orthorhombic InGaS₃ [Cmc2₁, #36], under biaxial strain of -1.5% in the (010) plane by r2SCAN+D3(BJ) => lowest zone-center optical phonon frequency (negative if imaginary) 41.87 cm^-1